DFT results

r2SCAN+rVV10 predicts that SbPO4 (space group P21/m) has a formation energy of -2.07 eV atom⁻¹.

r2SCAN+rVV10 with HSE06 band edges gives Sn on Bi's site in BiSb7Te12 (space group C2/m) (in the growth that favours it most) a formation energy for E_F in the middle of the band gap of -0.23 eV.

r2SCAN with HSE06 band edges predicts that Si incorporated on the N sublattice in zinc-blende gallium nitride (space group F-43m) (in the growth that favours it most) has a ΔE_f(q = +3) with the Fermi energy at the VBM of 3.62 eV, a ΔE_f(q = +2) with the Fermi energy at the VBM of 4.44 eV and a ΔE_f(q = +1) with the Fermi energy at the VBM of 4.99 eV.

HSE06 gives a complex of Nb incorporated on the Zr sublattice and C incorporated on the O sublattice in monoclinic zirconia (space group P21/c) a (1-/3+) thermodynamic transition level above the valence band edge of 2.72 eV, a (1-/3+) thermodynamic transition level below the conduction band edge of 2.49 eV, a (2-/1-) thermodynamic transition level above the valence band edge of 4.80 eV and a (2-/1-) thermodynamic transition level below the conduction band edge of 0.41 eV.